Calculated properties

tetragonal rutile SnO₂, interstitial O (Oᵢ), charge +1, spin 1/2, about C1 symmetry, nucleus: Sn with 6 O at 2.06 to 2.07 Å, 4.27 Å from the atom with the most spin by PBEsol on HSE06 geometries (remark: the isotropic part lacks core polarization) => isotropic component of the tin-119 hyperfine tensor 13.4 MHz, ¹¹⁹Sn dipolar hyperfine coupling T (A∥ = a_iso + 2T) -0.28 MHz